formula & system & functional & remark & decadic logarithm of the rate per molecule (s⁻¹) at T = 200 °C with 100 Pa of the co-reactant & decadic logarithm of the rate per molecule (s⁻¹) at T = 300 °C with 100 Pa of the co-reactant & decadic logarithm of the rate per molecule (s⁻¹) at T = 400 °C with 100 Pa of the co-reactant \\
\hline
gas-phase reaction Rh(acnac)3 + H2 → RhH(acnac)2 + Hacnac & acnac: 4-methylamino-3-penten-2-onato & transition-state theory on r2SCAN-D4//PBE0-D3(BJ) & not checked against measurements; oxidative addition wasn't searched & -14.9 & -11.5 & -9.0 \\
gas-phase reaction SiMe3(NEt2) + H2O → SiMe2(NEt2)(OH) + CH4 & - & transition-state theory on CCSD(T)//PBE0-D3(BJ) & not checked against measurements; the barrier from the reactants' complex may be much higher & -20.1 & -16.4 & -13.7 \\
the gas-phase reaction Ga(NEt2)3 + H2O → Ga(NEt2)2(OH) + HNEt2 & - & transition-state theory on r2SCAN-D4//PBE0-D3(BJ) & not checked against measurements; the saddle lies below the separated products; the reactants first form a complex; the barrier from the reactants' complex may be much higher & 5.4 & 4.8 & 4.4 \\
gas-phase reaction WCp2H2 + NH3 → WCp2H(NH2) + H2 & - & transition-state theory on ωB97M(2)//PBE0-D3(BJ) & not checked against measurements; the barrier from the reactants' complex may be much higher & -25.7 & -20.6 & -17.1 \\
gas-phase reaction Rh(acac)(C2H4)2 + H2 → RhH(C2H4)2 + Hacac & acac: acetylacetonato & transition-state theory on PBE0-D3(BJ) & not checked against measurements; the saddle lies below the separated products; oxidative addition wasn't searched & -6.9 & -4.9 & -3.5 \\
the gas-phase reaction Pt(acac)2 + H2 → PtH(acac) + Hacac & acac: acetylacetonato & transition-state theory on r2SCAN-D4//PBE0-D3(BJ) & not checked against measurements; the saddle lies below the separated products; oxidative addition wasn't searched & -9.4 & -6.7 & -4.9 \\
gas-phase reaction SiH2Me2 + H2O → SiH2Me(OH) + CH4 & - & transition-state theory on ωB97M(2)//PBE0-D3(BJ) & not checked against measurements; the barrier from the reactants' complex may be much higher & -18.8 & -15.0 & -12.4 \\
the gas-phase reaction Ir(MeCp)(chd) + H2O → Ir(OH)(chd) + MeCpH & chd: 1,3-cyclohexadiene & transition-state theory on r2SCAN-D4//PBE0-D3(BJ) & not checked against measurements; the saddle lies below the separated products; the barrier from the reactants' complex may be much higher & -11.6 & -9.2 & -7.5 \\